Crystal & Space group & System & Method & Remark & Result \\
\hline
(101)-oriented alpha-cristobalite SiO$_2$ with 4.9 Q3 Si-OH surface sites per nm² & - & band of the Hf-O stretch of OH bonded to Hf (mixed with the bend of OH bonded to Hf; the 2nd highest in wavenumber of 3 such; one mode per cell) at the reacting site before the step Hf-O-H* + HfCl4 → Hf-O-HfCl3* + HCl (earlier: HfCl4 binds at O-H and loses Cl as HCl, then H2O replaces the grafted group's Cl with OH, releasing HCl (three times)), 1.6 nm² cell & PBEsol & such values missed their lab check in r2SCAN+rVV10; less sure, as it couples to atoms that were held & harmonic wavenumber 618 1/cm \\
hydroxylated α-Al$_2$O$_3$(0001) with a bridging OH density of 15.3 nm⁻² & - & band of the rock of CH3 bonded to C (the higher in wavenumber of 2 such; 3 modes per cell) at the reacting site after the step O-H* + Hf(MeCp)2Me(OMe) → O-Hf(MeCp)2(OMe)* + CH4, 1.4 nm² cell & PBEsol & not checked against measurements; the product may have lower forms; rough, from few k-points & infrared intensity per cell, sum of the two in-plane polarizations 17 km/mol \\
atomic N adsorbed on Si-terminated C54-TiSi2(111) & - & - & rev-vdW-DF2 & this method missed its lab check & reaction energy of formation from gaseous NH$_3$ and gaseous H$_2$ -0.39 eV \\
bare Ru(0001) surface & - & reaction [C6H13S]* + RuO4 → [C6H13S]ORuO3* at a full inhibitor layer of hexanethiol (bound by HexSH → C6H13S* + ½ H2; 5.7 per nm²), 1.57 nm² cell, gas at 10 Pa & transition-state theory on r2SCAN+rVV10 & not checked against measurements; each molecule is taken to wait as the bound ion; from a constrained structure, not a true saddle; the adsorbed precursor is ionized, so this holds only at about one per cell; the top may be a constrained point on the way into the layer; with estimated vibrations & k$_B$ T² d ln k/dT for the reaction from the adsorbed state at 250 °C 0.67 eV; log10(A / s⁻¹) for the reaction from the adsorbed state at 250 °C 12.1; base-10 logarithm of the unimolecular rate constant from the adsorbed state in s⁻¹ at 250 °C 5.6 \\
tungstenite (tungsten disulfide) & #194 & Si at an interstitial site & DD-RSH-CAM & this charge state isn't settled & distance between Si and its nearest neighbor S in the +2 charge state 2.43 Å; distance between Si and its nearest neighbor S in the +1 charge state 2.42 Å; distance between Si and its nearest neighbor S in the -2 charge state 1.93 Å \\
amorphous InGaZnO_x (In/Ga/Zn molar ratio 4/2/3) & - & O atom (bonded to 2 In and 2 Zn at 1.98 to 2.25 Å), defect-free, quenched sample 6 & r²SCAN & such values missed their lab check; a learned potential made the glass & ¹⁷O quadrupolar coupling constant C_Q 2.47 MHz; EFG asymmetry parameter η 0.30 \\
the aqueous cleavage of the Si-Cl bond of SiH3-Cl by water (helped by HF) & - & 3 further explicit waters, etchant at 1 mol/L, associative path & ωB97M-V/SMD//B3LYP-D4 & this method missed its lab check & gas-phase electronic energy component of the Gibbs free energy of activation at 25 °C 45.5 kJ/mol; implicit solvation contribution to the free energy barrier at 25 °C -57.4 kJ/mol; zero-point vibrational energy (ZPVE) contribution to the Gibbs energy of activation at 25 °C -2.6 kJ/mol; thermal enthalpy component of the free energy barrier at 25 °C -1.3 kJ/mol; −TΔS contribution to ΔG‡ at 25 °C 48.3 kJ/mol \\
borophosphosilicate glass with three B and two P to 14 Si (modelled as Si28B6P4O75) & - & one Kr atom & transition-state theory on PBE0-D3(BJ) on r2SCAN+rVV10 geometries & not checked against measurements; the glass is a bond-switching model; uncertain by an order of magnitude or more; a real film may be far more permeable; in some cells counted from a lower form of the glass & log10 permeability in mol/(m s Pa) at 25 °C (dilute-gas limit, median of 5 cells) -42.0; log10 permeability in mol/(m s Pa) at 200 °C (dilute-gas limit, median of 5 cells) -31.8; log10 permeability in mol/(m s Pa) at 400 °C (dilute-gas limit, median of 5 cells) -26.5; log10 permeability in mol/(m s Pa) at 900 °C (dilute-gas limit, median of 5 cells) -21.2 \\
unsupported ultrathin film of rutile-phase GeO$_2$ (P42/mnm) consisting of 3 cation planes parallel to (110) & - & bare & r2SCAN+rVV10 & not checked against measurements & E$_{surf}$ (mean of both faces) 1.53 J/m^2; relative energy E$_{rel}$ (bulk P42/mnm rutile = 0) 570.9 meV per cation; magnitude of the vacuum-level step across the film 0.00 eV \\
heavily doped Ge (Fd-3m) with Bi substituting for 1.85% of the host atoms (8.1×10²⁰ cm⁻³) & - & periodic array of neutral dopants, at the undoped r2SCAN lattice, no spin-orbit coupling, conduction band edge taken at L & TASK on r2SCAN geometries & not checked against measurements; the sampled k-points may miss some valleys & Fermi energy measured from the bottom of the conduction band in the dopant-free host with as many added electrons and a uniform neutralizing background 0.451 eV \\
H-terminated Si(001)-(2×1) & - & band of the bend of SiH bonded to B and two Si (mixed with the wag of BH2 bonded to two Si; the lower in wavenumber of 2 such; one mode per cell) at the reacting site after the step BH3(g) + H* → BH2* + H2(g) (at a surface Si atom), 2.4 nm² cell & r2SCAN+rVV10 & the product may have lower forms & harmonic wavenumber 562 1/cm; harmonic frequency ω of the deuterated analog (D for H) 402 1/cm \\
first transition state in the aqueous oxidation of the Si-Sn bond of SiH2(OH)-SnH3 (a cluster model of SiGeSn) by H2O2 & - & 3 further explicit waters, etchant at 1 mol/L, multistep oxidation; at this point: Si-O forms, Si-Sn breaks and H transfer & ωB97M-V/SMD//B3LYP-D4 & - & bond order (Wiberg) of the Si–Sn linkage to the departing fragment 0.78; IAO charge on the central Si atom 0.97 e; IAO charge on the leaving Sn 0.26 e; Wiberg bond order (WBO) of the forming silicon–oxygen bond 0.34 \\
amorphous indium gallium zinc oxide (In:Ga:Zn = 10:1:1 in atomic ratio) with interstitial hydrogen & - & charge -1, with H bonded to In at 1.82 Å, In at 2.15 Å, and 2.75 Å from the nearest O & r²SCAN & a learned potential made the glass; this method's wavenumbers just missed their lab check & highest-frequency H vibrational mode (harmonic) 1492 1/cm; Bader charge on H -0.46 e \\
Al substituting for In near the a-HfO$_2$/a-In$_2$O$_3$ interface & - & 6.7 Å into the amorphous In2O3 from interface 1 & r²SCAN & one site in one model; shallow levels aren't counted & charge state stable throughout the band gap of amorphous In$_2$O$_3$ 0.00 e \\
amorphous InGaZnO_x (In/Ga/Zn molar ratio 2/1/2) & - & O atom (bonded to 2 In and 1 Ga; to 2 In, 1 Ga and 1 Zn without the defect; 3.73 Å from the defect) at interstitial H (charge -1; as H on metal; nearest metals Zn at 1.8 Å, In at 1.8 Å, Zn at 3.0 Å, Ga at 3.0 Å and In at 3.0 Å) & LAK on r2SCAN geometries & such values missed their lab check; a learned potential made the glass; usually not the lowest form at this charge; includes a lasting rearrangement of the glass & ¹⁷O quadrupolar coupling constant C_Q -3.80 MHz \\
CrB-type NbB & Cmcm & (100) top surface, current in that plane and perpendicular to [001], single crystal with fully diffuse surfaces & r2SCAN + a Boltzmann size-effect model & not checked against measurements; its bulk resistivity comes from a calculation that missed its lab check & film resistivity ρ at t = 5 nm, T = 295 K 19.1 uOhm cm; film resistivity ρ at t = 10 nm, T = 295 K 14.2 uOhm cm; film resistivity ρ at t = 20 nm, T = 295 K 11.4 uOhm cm \\
nickel disilicide & - & close-packed A-step edge (square microfacet) on the (111) face, fluorite structure, unreconstructed, terrace ending in a whole Si-Ni-Si layer, one layer high, from the vicinal (112) surface with terraces 8.8 Å wide, third lowest-energy edge termination in PBEsol at midway chemical potentials, whose least coordinated atom is Ni with 4 neighbours, with 1 fewer Si atom per period than the crystal and its terraces would have & r2SCAN+rVV10 on rescaled PBEsol geometries & rough, as it depends on the slab's thickness; such dipoles came out smaller than the few measured ones & step-edge dipole p$_{step}$ per unit cell along the step (positive if the work function drops) 0.078 D \\
non-crystalline ZrO$_2$ layer over a non-crystalline Al$_2$O$_3$ underlayer & - & O atom (bonded to 3 Zr at 2.07 to 2.21 Å; 5.8 Å into the amorphous ZrO2 from the interface) in a stack & r2SCAN ΔSCF on HSE06 geometries & atoms' shifts narrowly missed their lab check; one small model of the interface & O 1s chemical shift from the average binding energy in the bulk-like region of the amorphous ZrO$_2$ -0.05 eV \\
a-InZnO (In:Zn = 5:1) & - & O atom (bonded to 4 In; 3.40 Å from the defect) at an O vacancy holding one H (charge +1; as H on metal; the missing O was bonded to 3 In and 1 Zn; nearest metals In at 2.0 Å, Zn at 2.5 Å, In at 2.6 Å, In at 2.8 Å and In at 3.0 Å) & LAK on r2SCAN geometries & such values missed their lab check; a learned potential made the glass & ¹⁷O quadrupolar coupling constant C_Q 3.30 MHz \\
Hf$_{0.5}$Zr$_{0.5}$O$_2$:(In,Nb) in the polar Pca2₁ phase, on 12.5% and 12.5% of cation sites respectively & - & stress-free, one quasi-random Hf12Zr12In4Nb4O64 cell & r2SCAN+rVV10 & - & mean Z* of In 3.69 e; mean Z* of Hf 5.28 e; mean Z* of Zr 5.37 e; mean Z* of Nb 6.23 e; mean Z* of O -2.62 e \\
reaction MoO2F2(g) + H2O(g) → Mo(s) + 3/2 O2(g) + 2 HF(g) & - & - & r2SCAN+rVV10//rev-vdW-DF2 & this method missed its lab check, putting depositions too far uphill & reaction energy (electronic) 7.69 eV; free energy change of the reaction at 200 °C, 1 bar of each gas 6.71 eV; free energy change of the reaction at 300 °C, 1 bar of each gas 6.52 eV; free energy change of the reaction at 400 °C, 1 bar of each gas 6.34 eV \\
amorphous InGaZnO4 of low density (4.75 g/cm³) & - & H atom (neighbours Zn at 1.77 Å (which has 3 O), In at 1.88 Å (4 O); nearest O at 2.80 and 2.83 Å) at an O vacancy holding one H (charge 0; as H on metal; the missing O was bonded to 1 In, 1 Ga and 1 Zn; nearest metals In at 1.7 Å, Zn at 2.2 Å, Zn at 3.2 Å, In at 3.4 Å and Ga at 3.4 Å) & r²SCAN & not checked against measurements; a learned potential made the glass; this form is never the stable one in HSE06 & one-third of the trace of the ¹H hyperfine tensor 25.8 MHz; ¹H A-tensor principal value (smallest by absolute value) 24.1 MHz; principal value of A(¹H) with the second-largest magnitude 24.7 MHz; A$_{max}$(¹H) (hyperfine principal value of largest magnitude) 28.4 MHz \\
hexagonal boron nitride & - & Ti replacing B & DD-RSH-CAM & this method missed its lab check & highest stable charge q 1 e \\
atomic Pt adsorbed on Si-terminated PtSi(011) (axes b < a < c) & - & 1.58 nm² cell & RPBE//rev-vdW-DF2 & not checked against measurements; the surface itself rearranges; may be far too high, as forms that rebuild the surface were set aside & integral formation energy per adsorbate at 17.7 nm⁻², Pt(s) reference -0.06 eV \\